Computed values

GGA-PBEsol gives Ag4CuAl3 (space group P2/m) (remark: without LO-TO splitting) a highest zone-center phonon of 283 cm⁻¹.

r²SCAN predicts that Fe2CoPtB2 (space group Fmm2) (remark: doubtful; without LO-TO splitting) has a highest zone-center phonon of 511 cm⁻¹.

GGA-PBEsol gives Pt2CuIn4 (space group R-3m) (remark: without LO-TO splitting) a highest zone-center phonon of 220 cm⁻¹.

PET-OMat-S+D3(BJ) (machine-learned potential) predicts that RbKAuAs (space group Ama2) (remark: without LO-TO splitting) has a highest zone-center phonon of 208 cm⁻¹.

SevenNet-0 (machine-learned potential) predicts that Au5In (space group P2/m) (remark: without LO-TO splitting) has a highest zone-center phonon of 107 cm⁻¹.

PET-MAD-S 1.6 (machine-learned potential) predicts that BaAg4Zn4 (space group I4/m) (remark: without LO-TO splitting) has a highest zone-center phonon of 211 cm⁻¹.

PET-OMat-S (machine-learned potential) gives Rb2CaSn2Se4 (space group C2/m) (remark: without LO-TO splitting) a highest zone-center phonon of 205 cm⁻¹.

SevenNet-0 (machine-learned potential) predicts that YTiF6 (space group Fm-3m) (remark: without LO-TO splitting) has a highest zone-center phonon of 567 cm⁻¹.

SevenNet-l3i5 (machine-learned potential) gives Ca2Ge3O8 (space group C2/m) (remark: without LO-TO splitting) a highest zone-center phonon of 666 cm⁻¹.

GGA-PBEsol predicts that Y3IrPd2Al3 (space group P-62m) (remark: without LO-TO splitting) has a highest zone-center phonon of 324 cm⁻¹.

GGA-PBEsol gives Mg4RhCu (space group I422) (remark: without LO-TO splitting) a highest zone-center phonon of 289 cm⁻¹.

GGA-PBEsol gives RuCo2Ni (space group R3m) (remark: without LO-TO splitting) a highest zone-center phonon of 279 cm⁻¹.

PET-MAD-S 1.6 (machine-learned potential) predicts that Hf2Pd2Au (space group Cmcm) (remark: doubtful; without LO-TO splitting) has a highest zone-center phonon of 166 cm⁻¹.

PET-OMat-S (machine-learned potential) gives TiTa2Se4 (space group C2/m) (remark: without LO-TO splitting) a highest zone-center phonon of 261 cm⁻¹.

rVV10 gives In5Ga3Te4Se4 (space group Cm) (remark: without LO-TO splitting) a highest zone-center phonon of 227 cm⁻¹.

GGA-PBEsol predicts that Ni4Al (space group Imma) (remark: without LO-TO splitting) has a highest zone-center phonon of 365 cm⁻¹.